PET-OMat-S (machine-learned potential) predicts that a neutral Co vacancy (site 1 of 2) in Co3Fe5 (space group P4/mmm) (supercell of 32 atoms, under iron-rich conditions) has a formation energy of 1.64 eV.